First-principles data

Task: estimate the AM05 result for AlBNP (Pmc2$_1$, no. 26) (+3% biaxial strain in the (001) plane, other dimensions held).
Answer: calculated VBM–CBM gap 0.58 eV

Q: What does GGA-PBEsol give for CGe2Si5 (I-42m) (+1.5% shear strain between [110] and [001]) (remark: without LO-TO splitting)?
A: The maximum zone-center phonon frequency (no LO-TO splitting) is 668 1/cm.

Q: What does r²SCAN give for scheelite-type calcium molybdate (I4$_1$/a, no. 88) (-1% uniaxial strain along [001])?
A: The strain averaged over the two transverse directions is 0.234 %.

Task: estimate the HSE result for Li$_2$H$_4$O$_2$BrI (Pmm2, no. 25).
Answer: calculated VBM–CBM gap 5.00 eV

Task: estimate the optB86b-vdW result for B20 PtAl (P213).
Answer: DOS within ~0.2 eV of E$_F$ 0.218 states/eV per atom

Task: estimate the HSE result for Ca4N2ClI (R-3m) (-2.4% biaxial strain in the (11-20) plane).
Answer: volume per atom 20.2 Å³/atom

Q: What does HSE06+BSE give for ordered Ga$_{0.25}$Al$_{0.75}$N (R$\bar{3}$m, no. 166)?
A: The index of refraction at 589 nm (excitons included) is 2.385.

Task: estimate the r2SCAN+rVV10+SOC result for InSb$_3$Se$_2$Te$_4$ (R3m, no. 160) (remark: doubtful: it includes the strain energy of another functional's geometry).
Answer: formation enthalpy -0.26 eV/atom